{"compound": "p(2×2) asymmetric-dimer phase of bare Si(100)", "system": "gain peak (mostly the C-C stretch of CH3 bonded to C) in the infrared difference spectrum (after less before, reacting groups only, field normal to the surface, 20 cm-1 line width) of the step Hf(NEtMe)4 → Hf(NEtMe)3* + NEtMe*, 1.2 nm² cell", "method": "r2SCAN+rVV10", "remark": "not checked against measurements; the product may have lower forms", "ΔIIR gained per cell (equal-height single line) [km/mol]": 6.1}
{"compound": "clean (111) surface of silver", "system": "gain peak (mostly the antisymmetric deformation of CH3 bonded to N) in the infrared difference spectrum (after less before, reacting groups only, field normal to the surface, 20 cm-1 line width) of the step SiMe3(NMe2) → SiMe3* + NMe2*, 1.2 nm² cell", "method": "r2SCAN+rVV10", "remark": "not checked against measurements; the product may have lower forms", "ΔIIR gained per cell (equal-height single line) [km/mol]": 3.1}
{"compound": "clean (110) surface of molybdenum", "system": "gain peak (mostly the up-and-down vibration of H bonded to three Mo) in the infrared difference spectrum (after less before, reacting groups only, field normal to the surface, 20 cm-1 line width) of the step OH* → O* + H* (earlier: OH is adsorbed alone), 1.1 nm² cell", "method": "r2SCAN+rVV10", "remark": "not checked against measurements; the product may have lower forms", "ΔIIR gained per cell (equal-height single line) [km/mol]": 1.1}
{"compound": "α-cristobalite SiO2(101) with 4.9 single silanols per nm²", "system": "gain peak (mostly the antisymmetric deformation of CH3 bonded to C) in the infrared difference spectrum (after less before, reacting groups only, field normal to the surface, 20 cm-1 line width) of the step O-H* + Hf(OEt)4 → O-Hf(OEt)3* + EtOH, 1.6 nm² cell", "method": "r2SCAN+rVV10", "remark": "not checked against measurements; the product may have lower forms", "ΔIIR gained per cell (equal-height single line) [km/mol]": 4.9}
{"compound": "β-Si3N4(0001) (NH2: 6.0 nm⁻², NH: 6.0 nm⁻²)", "system": "gain peak (mostly the antisymmetric Si-N stretch of N bonded to Hf and two Si) in the infrared difference spectrum (after less before, reacting groups only, field normal to the surface, 20 cm-1 line width) of the step N-H* + N-Hf(NH2)3* → (N)2Hf(NH2)2* + NH3 (earlier: HfCl4 binds at N-H and loses Cl as HCl, then NH3 replaces the grafted group's Cl with NH2, releasing HCl (three times)), 1.5 nm² cell", "method": "r2SCAN+rVV10", "remark": "not checked against measurements; the product may have lower forms", "ΔIIR gained per cell (equal-height single line) [km/mol]": 36}
{"compound": "α-Al2O3(0001) (hydroxylated, bridging OH: 15.3 nm⁻²)", "system": "gain peak (mostly the O-H stretch of hydrogen-bonded OH bonded to two Al and Zn) in the infrared difference spectrum (after less before, reacting groups only, field normal to the surface, 20 cm-1 line width) of the step O-SiMe3* + ZnEt2 → O-ZnEt* + SiMe3Et (earlier: SiMe3(NMe2) binds at O-H and loses NMe2 as HNMe2), 1.4 nm² cell", "method": "r2SCAN+rVV10", "remark": "not checked against measurements; the product may have lower forms", "ΔIIR gained per cell (equal-height single line) [km/mol]": 1.5}
{"compound": "Ge(100)-2×1 saturated with one OH and one H per dimer (OH groups aligned on one side of the row)", "system": "gain peak (mostly the symmetric C-H stretch of CH3 bonded to Si) in the infrared difference spectrum (after less before, reacting groups only, field normal to the surface, 20 cm-1 line width) of the step O-H* + SiMe3(NMe2) → O-SiMe3* + HNMe2, 1.3 nm² cell", "method": "r2SCAN+rVV10", "remark": "not checked against measurements; the product may have lower forms", "ΔIIR gained per cell (equal-height single line) [km/mol]": 2.0}
{"compound": "hydroxylated h-La2O3(0001) (10.0 OH nm⁻²)", "system": "gain peak (mostly the O-H stretch of hydrogen-bonded OH bonded to three La) in the infrared difference spectrum (after less before, reacting groups only, field normal to the surface, 20 cm-1 line width) of the step O-H* + O-HfCl3* → (O)2HfCl2* + HCl (earlier: HfCl4 binds at O-H and loses Cl as HCl), 1.2 nm² cell", "method": "r2SCAN+rVV10", "remark": "not checked against measurements; one of several forms of this termination; the product may have lower forms", "ΔIIR gained per cell (equal-height single line) [km/mol]": 52}